Calculated properties

When the Va_Al× defect in Ti₂AlN₃ (space group P-1) (36 atoms per supercell) is calculated with r²SCAN, the DOS near EF (about ±0.4 eV) is 0.230 states/eV per atom.

We ran MS2 on a sheet of ordered W₀.₅Mo₀.₅Te₂ and found that its DOS near EF (about ±0.4 eV) is 0.222 states/eV per atom.

We ran PBE on the Bi_Te defect in a sheet of HfSTe (doped with 14.3% bismuth) and found that its DOS near EF (about ±0.4 eV) is 0.307 states/eV per atom.

We ran LDA on YAgSi (space group P-62m) (remark: doubtful: the average over energy may be far from the value at the Fermi level itself, and can even change the other way) and found that its DOS near EF (about ±0.4 eV) is 0.207 states/eV per atom.

We ran WC on the Hf_Zr defect in TiZrCN (space group R3m) (1 out of 7) and found that its DOS near EF (about ±0.4 eV) is 0.299 states/eV per atom.

When YFeNi₂Pt₂ (space group Amm2) is calculated with LDA, the DOS near EF (about ±0.4 eV) is 1.054 states/eV per atom, the spin polarization P close to the Fermi level is -26.96 % and the maximum local spin moment is 2.438 Bohr magnetons.

We ran r²SCAN on Ca₂Si₃C (space group R32) and found that its DOS near EF (about ±0.4 eV) is 0.245 states/eV per atom.

We ran LDA on As substituting for Sn in Ag6InSn (space group P4/mmm) (under +3% of biaxial strain in the (001) plane, 1 in 4) (remark: doubtful) and found that its DOS near EF (about ±0.4 eV) is 0.270 states/eV per atom.